Simulation summary

When an O atom (bonded to 1 In, 1 Ga and 1 Zn; 2.86 Å from the defect) at an O vacancy holding two H (charge 0; as two H on metals; the missing O was bonded to 2 Ga and 2 Zn; nearest metals Ga at 1.8 Å, Zn at 2.1 Å, Ga at 2.7 Å, Zn at 2.7 Å and Zn at 3.6 Å) in InGaZnO$_4$ in a low-density amorphous state at 5.24 g/cm³ is calculated with HSE06 on r²SCAN geometries (remark: such values missed their lab check; a learned potential made the glass; includes a lasting rearrangement of the glass; the sign means little, as η is near 1), the quadrupole coupling C_Q of ¹⁷O is -4.04 MHz.